r²SCAN+rVV10 gives the reaction HfCpCl3 → Hf(C5H5)Cl2* + Cl* (HfCpCl3 = trichloro(cyclopentadienyl)hafnium) at a full inhibitor layer of acetylacetone (enol) (bound by Hacac → C5H7O2* + ½ H2; 2.5 per nm²), less one molecule per cell, on clean Ru(0001) surface (simulation cell cross-section 1.57 nm²) (remark: an unconfirmed saddle; the inhibitors move aside, over an unknown barrier) a q_B(reacting Ru, TS) from Bader charge analysis of -0.17 e, a q_B(reacting Hf, TS) from Bader charge analysis of 2.22 e and a q_B(reacting Cl, TS) from Bader charge analysis of -0.57 e.

DFT-HSE06 predicts that nitrogen substituting for oxygen in amorphous InGaZnO4 (on a threefold-coordinated O site with Ga (1.85, 1.86 Å) and Zn (2.11 Å) neighbors in the pristine host) (remark: a learned potential made the glass; not checked against measurements, and a related check on crystals missed; the RPA puts such levels lower in energy; one site in one model; includes a lasting rearrangement of the glass) has an E_CBM - E(-/+) of 0.74 eV.